formula, symmetry, case, method, remark, result
amorphous In-Ga-Zn oxide (In:Ga:Zn = 1:3:2), -, "Ga atom (bonded to 4 O; 3.65 Å from the defect) at an O vacancy holding one H (charge +1; as H on metal; the missing O was bonded to 1 In, 1 Ga and 2 Zn; nearest metals Ga at 1.8 Å, Zn at 1.9 Å, In at 2.4 Å, Zn at 2.6 Å and Ga at 3.6 Å)", HSE06 on r2SCAN geometries, "such values missed their lab check; a learned potential made the glass; the sign means little, as η is near 1", quadrupole coupling C_Q of ⁷¹Ga -16.4 MHz
AsH2(tBu) adsorbed on α-cristobalite SiO2(101) with 4.9 single silanols per nm², -, "coverage 0.61 per nm², intact", r2SCAN+rVV10, -, net Bader charge on the adsorbate 0.06 e; vacuum level shift on adsorption -0.29 eV
amorphous Al2O3 with 7.2 OH per nm², -, "reaction HfI4 → HfI3* + I*, 1.11 nm² cell", HSE06-D3(BJ)//r2SCAN+rVV10, r2SCAN+rVV10 missed its lab check on barriers; includes a surface proton's move; one patch of a glass that a learned potential made; other bonds change too; the slab has a lower form, activation barrier (from the adsorbed state) 0.31 eV
neutral Cu atom interacting with a neutral Ga atom in vacuum, -, "lowest electronic state found, classical scattering by the repulsive part of the potential, by centre-of-mass energy", scalar-relativistic LDA, not checked against measurements, momentum-transfer cross section (at 100 eV) 3.55 Å²; momentum-transfer cross section (at 300 eV) 2.26 Å²; momentum-transfer cross section (at 1000 eV) 1.21 Å²; momentum-transfer cross section (at 3000 eV) 0.614 Å²
copper at the Σ7 (321)[-111] symmetric tilt grain boundary in body-centered cubic molybdenum, -, one solute atom per 0.93 nm², RPBE, only its sign in r2SCAN was checked against measurements, Rice-Wang change in the work of separation per solute atom (negative if embrittling) (solute at its most stable site on either fracture surface) -0.42 eV
nickel disilicide, "Fm-3m, no. 225", "freestanding 4.97-nm-thick (111)-oriented thin film, 48 atomic layers, both faces Si-terminated and cut 0.78 Å above the next Ni layer", r2SCAN, not checked against measurements, excess energy over the bulk crystal (0 K) 0.037 eV/atom; excess energy per nominal surface area (0 K) 1.14 J/m²
β-silicon nitride, -, "phosphorus substituting for silicon complexed with phosphorus substituting for silicon, charge 0, Cs symmetry, local vibrational mode: the 2nd highest of 4, mostly of atoms other than the defect's P, in a phonon gap", r2SCAN, "its lab check passed, but had no case like this", harmonic wavenumber 832 cm-1
loss of one ligand from Al(CH3CH(CH2)CH3)3* to form Al(CH3CH(CH2)CH3)2* and CH3CH(CH2)CH3* on aluminum/iridium-terminated IrAl(110), -, -, harmonic transition-state theory on r2SCAN+rVV10//rev-vdW-DF2, "the same calculation in rev-vdW-DF2 missed its lab check on barriers; no saddle, as the path falls straight to the products", "log10 of the forward rate constant in s⁻¹ (200 °C) 12.2; log10 of the forward rate constant in s⁻¹ (300 °C) 12.3; log10 of the forward rate constant in s⁻¹ (400 °C) 12.3; log10 of the backward rate constant in s⁻¹ (300 °C, per site at unit coverages) 2.1; log10 of the reaction probability per collision from the gas (300 °C) 0.0"
H-terminated Si0.5Ge0.5(100)-(2×1) with one H per dimer atom, -, "etch step (*GeH)(*Si)2SiH + H2O(g) → (*GeH)(*Si)SiH(OH) + *SiH (H2O breaking the Si-Si back bond), at the Si that starts bonded to H at 1.49, Si at 2.35, Si at 2.36 and Ge at 2.46 Å, whose 2.36 Å bond breaks, 1.22 nm² cell", HSE06-D3(BJ)//r2SCAN+rVV10, r2SCAN+rVV10 missed its lab check on barriers; one random arrangement of the alloy, activation barrier (from the adsorbed state) 1.54 eV; transition-state energy (relative to the separated reactants) 1.32 eV; reverse barrier 1.36 eV; overall barrier (largest rise from any state to a later one) 1.54 eV
elementary step RhCl(CO)* → RhCl* + CO* on Rh(111) at an O precoverage of 7.9 nm⁻², -, 1.01 nm² cell, harmonic transition-state theory on RPBE//rev-vdW-DF2, "the layer rearranges into a higher form than its reference, and a lower one may exist; the barrier may be too high, as the path starts above the reactants' lowest state; the search may have missed a lower arrangement of the layer", "log10 of the forward rate constant in s⁻¹ (200 °C) 2.0; log10 of the forward rate constant in s⁻¹ (300 °C) 3.9; log10 of the forward rate constant in s⁻¹ (400 °C) 5.2; log10 of the backward rate constant in s⁻¹ (300 °C, per site at unit coverages) 4.5"
"S_Si in NiSi(111) (Ni/Si-terminated, site depth 0.3 Å)", -, axes b < a < c, rev-vdW-DF2, -, height of S above the clean surface's top atoms -0.12 Å; displacement of S from the lattice site 0.21 Å; distance from S to the nearest Ni 2.16 Å; Bader charge of S -0.54 e; largest displacement of a host atom 0.17 Å
Ir growth on Ir(111) by thermal ALD with alternating Ir(CH2CHCHCH2)Cp and H2O pulses, -, "doses: 10 Pa for 2 s then 100 Pa for 10 s, with 5 s purges", a mean-field microkinetic model on RPBE//rev-vdW-DF2 (worse than guessing on published processes), "this model missed its lab check; the model has no sink for the precursor's carbon, so any that stays limits growth; no growth of Ir; that may be false, as this functional puts deposition too far uphill", net Ir growth per cycle (100 °C) 0.00 atoms/nm²; net Ir growth per cycle (200 °C) 0.00 atoms/nm²; net Ir growth per cycle (300 °C) 0.00 atoms/nm²; net Ir growth per cycle (400 °C) 0.00 atoms/nm²
reaction CH3OH* + O* → CH3O* + OH* on the W(110) surface, -, -, RPBE//rev-vdW-DF2, a lower minimum lies just before the saddle, activation barrier from the separately adsorbed reactants 0.52 eV
polar orthorhombic (Pca21) ZrO2 with Ti on 6.25% of the cation sites, -, "(111) film at -3% biaxial strain, one quasi-random Zr30Ti2O64 cell, uniform polarization reversal with oxygen crossing the cation planes, through Pbcm", LDA, not checked against measurements, "switching barrier 85.1 meV per formula unit; energy of the reversed state relative to the start, with the dopants left in place -4.9 meV per formula unit; spontaneous polarization (half the charge switched along c) 63.5 μC/cm²"
amorphous In-Ga-Zn-O (In:Ga:Zn = 2:1:3), -, "Zn atom (neighbours O at 1.92, 1.95, 2.01 and 2.10 Å; H at 1.74 Å; nearest metal Zn at 2.64 Å; 1.74 Å from the defect) at interstitial H (charge 0; as H on metal; nearest metals Zn at 1.6 Å, Zn at 1.7 Å, Zn at 1.9 Å, Zn at 3.2 Å and Zn at 3.2 Å)", r2SCAN, a learned potential made the glass; the structure isn't a minimum in HSE06; this form is never the stable one in HSE06, net s spin on the atom (in its PAW sphere) -0.010 electrons; net p spin on the atom (in its PAW sphere) -0.008 electrons; net d spin on the atom (in its PAW sphere) 0.073 electrons
amorphous In-Ga-Zn-O (In:Ga:Zn = 1:1:4), -, "O atom (bonded to 1 Ga and 3 Zn; 3.03 Å from the defect) at an O vacancy (charge +2; the missing O was bonded to 2 In, 1 Ga and 1 Zn; nearest metals In at 1.9 Å, Zn at 2.0 Å, Ga at 2.4 Å, In at 2.6 Å and Zn at 3.2 Å)", r2SCAN, "such values missed their lab check; a learned potential made the glass; the sign means little, as η is near 1", quadrupole coupling C_Q of ¹⁷O 2.79 MHz; field-gradient asymmetry η 0.92
gaseous SiF2Cl⁻, -, "singlet, anion of: chlorodifluorosilyl radical", ωB97X-D3(BJ), -, Hirshfeld charge on the Si atom -0.03 e; Hirshfeld charge on each F atom -0.29 e; Hirshfeld charge on the Cl atom -0.38 e
a regular Ge-Ge bond near the interface of GeO2 on Ge(001), -, "1.1 Å into the Ge from interface 1, total charge +1, reaction: Ge-H-Ge → Ge-Ge + H on a nearby anion", r2SCAN, "one path at one site in one model; more than one step, with one saddle converged; the products have a lower arrangement; only H's modes are counted; not checked against measurements", zero-point correction to the forward barrier (with hydrogen) -0.082 eV; zero-point correction to the forward barrier (with deuterium) -0.058 eV; zero-point correction to the reverse barrier (with hydrogen) -0.198 eV; zero-point correction to the reverse barrier (with deuterium) -0.140 eV; zero-point correction to the reaction energy (with hydrogen) 0.116 eV; zero-point correction to the reaction energy (with deuterium) 0.082 eV
AlMe3 adsorbed on bare monoclinic WO3(001), -, "coverage 0.92 per nm², intact", rev-vdW-DF2//r2SCAN+rVV10, "not checked against measurements; the gap nearly closes, so it's sensitive to the cell and method; counts from the monomer, though the vapour can be largely dimers; at best metastable, as a reacted form is lower in r2SCAN+rVV10", adsorption energy (negative if bound) -1.02 eV
4-layer stack of InSe in AbbA CaaC AccA CaaC stacking, -, "sites lettered from the bottom, anions in capitals", optB86b-vdW, not checked against measurements, mean electrostatic potential at layer 2's atoms minus layer 1's (from the bottom) 27.0 mV; mean electrostatic potential at layer 3's atoms minus layer 2's (from the bottom) -3.4 mV; mean electrostatic potential at layer 4's atoms minus layer 3's (from the bottom) -18.7 mV
(3-aminopropyl)triethoxysilane adsorbed on bare RuO2(110), -, "coverage 0.85 per nm², intact", vdW-DF2, "at best metastable, as a reacted form is lower in r2SCAN+rVV10", shortest bond from adsorbate N to surface Ru 2.24 Å
an adlayer of OH on Si-terminated hexagonal MoSi2(10-11), -, 1.07 nm² cell, optB88-vdW//rev-vdW-DF2, not checked against measurements; the surface itself rearranges; at best metastable in rev-vdW-DF2, "mean formation energy per adsorbate (16.9 per nm², against H2O(g) and H2(g)) -1.01 eV"
amorphous In-Ga-Zn oxide (In:Ga:Zn = 3:1:1), -, "O atom (bonded to 3 In and 1 Ga; 3.29 Å from the defect) at interstitial H (charge +1; as a hydroxyl; nearest metals In at 2.6 Å, In at 2.7 Å, In at 2.8 Å, Ga at 2.8 Å and In at 3.0 Å)", r2SCAN, such values missed their lab check; a learned potential made the glass, quadrupole coupling C_Q of ¹⁷O 2.66 MHz; field-gradient asymmetry η 0.20
dangling bond of N3≡Ga• type near the SiO2 interface with both polar faces of GaN, -, "0.7 Å into the GaN from interface 1, the Ga face, (0001), of GaN against SiO2, total charge 0, reaction: Ga-H + H2O → Ga-OH + H2", RPBE, "one path at one site in one model; an end point may not be fully relaxed; more than one step, with one saddle converged; the path dips below its end; not checked against measurements", reverse barrier 0.50 eV
beta-gallium oxide, "C2/m, no. 12", "nickel substituting for gallium, on the 4i site with 6 O neighbours at a mean 2.00 Å", HSE06, -, "distance from the Ni atom to its nearest neighbour, O (charge +1) 1.87 Å; displacement of the Ni atom from the lattice site (charge +1) 0.08 Å; distance from the Ni atom to its nearest neighbour, O (charge 0) 1.87 Å; displacement of the Ni atom from the lattice site (charge 0) 0.06 Å; distance from the Ni atom to its nearest neighbour, O (charge -1) 2.01 Å; displacement of the Ni atom from the lattice site (charge -1) 0.04 Å"
wurtzite GaN, P63mc, "Sb on N's site, charge +1, spin 1/2, about C1 symmetry, nucleus: Ga with 4 N at 1.92 to 1.96 Å, 5.01 Å from the atom with the most spin", HSE06, -, quadrupole coupling eQVzz/h of ⁶⁹Ga -11.9 MHz; field-gradient asymmetry η 0.82; net spin on the atom (in its Voronoi cell) 0.007 electrons; net s spin on the atom (in its PAW sphere) 0.001 electrons; net p spin on the atom (in its PAW sphere) 0.005 electrons; net d spin on the atom (in its PAW sphere) 0.003 electrons
aqueous cleavage of the Si-F bond of Si(OSiH3)3-F (a cluster model of fluorinated SiO2) by water (helped by NH4⁺), -, "3 further explicit waters, etchant at 1 mol/L, associative path", ωB97M-V/SMD//B3LYP-D4, this method missed its lab check, "Gibbs energy barrier at 25 °C (largest rise from the reactants or any minimum reached first) 80.8 kJ/mol; log10 of the Eyring rate per bond in s⁻¹ (25 °C, 1 mol/L of etchant) -1.4; log10 of the second-order Eyring rate constant per bond in L mol⁻¹ s⁻¹ (25 °C, dilute limit) -1.4"
amorphous SiOₓ with x = 1.75 (modelled as Si40O70), -, "reaction Si-O + NH3 → Si-NH2 + H-O of one molecule with one Si-O bond, at one 1.63 Å bond picked for a low product, with the attacked Si bonded to 4 O, and the leaving O to 2 Si at an angle of 139° to the bond", r2SCAN+rVV10, the glass is a bond-switching model, "theoretical gap of the cell at Γ (before the molecule comes) 4.66 eV; theoretical gap of the cell at Γ (with the molecule beside it, before it reacts) 4.26 eV; theoretical gap of the cell at Γ (at the transition state) 4.37 eV; theoretical gap of the cell at Γ (in the product) 4.65 eV"
amorphous In-Ga-Zn-O (In:Ga:Zn = 1:1:2), -, "O vacancy holding one H (charge 0; as H on metal; the missing O was bonded to 3 In and 1 Zn; nearest metals Zn at 1.9 Å, In at 2.2 Å, In at 2.8 Å, In at 3.4 Å and Zn at 3.8 Å)", r2SCAN, not checked against measurements; a learned potential made the glass; this form is never the stable one in HSE06, "standard deviation of the whole ESR pattern from In, Ga and H hyperfine splittings 391.5 mT; standard deviation of the whole ESR pattern from In, Ga and H hyperfine splittings (without the nucleus that adds most) 27.1 mT; participation ratio of the spin (as a share of a cell of about 160 atoms) 0.044"
SiH2OCH3* dissociation to CH3O* + SiH2* on NbSi2(10-12)-Si, -, -, harmonic transition-state theory on rev-vdW-DF2, this method missed its lab check on barriers, "log10 of the backward rate constant in s⁻¹ (300 °C, per site at unit coverages) 8.7"
"Hf0.5Zr0.5O2 + 3.12 at.% Mg (cation basis), orthorhombic Pbca, antipolar, with 1.56% of O sites empty to balance the dopant charge", -, "clamped to the polar phase's (111) plane at -2% biaxial strain, in its own lowest orientation, one quasi-random Zr16Hf15MgO63 cell", r2SCAN, not checked against measurements, energy relative to the polar Pca21 film -16.8 meV per formula unit
"Si(100)-(2×1), with one F on each dimer atom", -, "etch step (*Si)SiF3 + F(g) → *Si• + SiF4(g) (F• breaking the last Si-Si back bond; once the site has reacted with 2 F2), 1.18 nm² cell", r2SCAN+rVV10, not checked against measurements; its electronic state is in doubt, "reaction energy (from the separated reactants to the adsorbed products, before desorption) -4.80 eV; desorption energy of the gaseous product 0.48 eV"